Simulation summary

At the r²SCAN level, Li6Ir2Sn (space group P6/mmm, #191) shows a net magnetic moment μ of 0.0 μ_B/atom.

At the GGA-PBE level, Tb3BO6 (space group Cmc2_1, #36) (remark: 4f moments left out) shows a net magnetic moment μ of 0.0 μ_B/atom.

At the r²SCAN level, LiZnP (space group R3m, #160) shows a net magnetic moment μ of 0.0 μ_B/atom.

At the r2SCAN+D4 level, PH2Cl (space group P2_1/c, #14) shows a net magnetic moment μ of 0.0 μ_B/atom.

According to r²SCAN, hessite (Ag2Te) has a net magnetic moment μ of 0.0 μ_B/atom.

At the HSE level, Ba2TiReO6 (space group Fm-3m) shows a net magnetic moment μ of 0.0 μ_B/atom.

At the r2SCAN+rVV10 level, K2TaTlPo4 (space group I-42m, #121) shows a net magnetic moment μ of 0.0 μ_B/atom.

At the r2SCAN+rVV10 level, CsRb2Au2Br (space group Cmcm, #63) shows a net magnetic moment μ of 0.0 μ_B/atom.